At the HSE06-D3(BJ)//r2SCAN+rVV10 level, the reaction Si-H* + Si2H6 → Si-SiH2(SiH3)* + H2 on Si₀.₅Ge₀.₅(100)-(2×1):H (1 H per dimer atom) (1.22 nm² surface unit cell) (remark: r2SCAN+rVV10 missed its lab check on barriers; one random arrangement of the alloy; other bonds change too) shows an activation barrier (from the adsorbed state) of 2.16 eV and a transition-state energy (relative to the separated reactants) of 1.62 eV. At the HSE06-D3(BJ)//r2SCAN+rVV10 level, the ligand transfer F* + Hacac → acac* + HF, which hands acac to a top Si atom (originally bonded to 3 O and 1 F) on amorphous SiO₂ (4.1 F nm⁻²) (surface unit cell of 1.45 nm²) (remark: r2SCAN+rVV10 missed its lab check on barriers; a higher saddle may lie on the way; one patch of a glass that a learned potential made) shows an activation barrier (from the adsorbed state) of 1.17 eV, a transition-state energy (relative to the separated reactants) of 0.49 eV, a reverse barrier (from the adsorbed products) of 0.23 eV and an overall barrier (largest rise from any state to a later one, desorption included) of 1.17 eV. According to RPBE//r2SCAN+rVV10, the etch step (*Si)2(*SiH)SiF + HF(g) → (*Si)2SiF2 + *SiH2 (HF breaking the Si-Si dimer bond; doped with As; As in place of a subsurface Si, two bonds from the site) on Si(100)-(2×1):H with one H per dimer atom (1.18 nm² supercell) (remark: r2SCAN+rVV10 missed its lab check on barriers; a state is metallic, and so sensitive to the k-mesh; for very heavy doping, and the dopant's effect is uncertain by about 0.1 eV) has an activation barrier (from the adsorbed state) of 1.52 eV, a transition-state energy (relative to the separated reactants) of 1.45 eV and a reverse barrier of 2.30 eV. According to rev-vdW-DF2//r2SCAN+rVV10, the reaction N-H* + Hf(NMe2)4 → N-Hf(NMe2)3* + HNMe2 (Hf(NMe2)4 = tetrakis(dimethylamido)hafnium) on amorphous Si₃N₄ with surface densities of 4.3 NH₂ and 4.3 NH per nm² (1.16 nm² surface unit cell) (remark: r2SCAN+rVV10 missed its lab check on barriers; crowded by its periodic images; its edge-sharing tetrahedra may be unusually reactive; one patch of a glass that a learned potential made; the adsorbed molecule has a nearly broken bond; the slab has a lower form) has an activation barrier (from the adsorbed state) of 0.35 eV.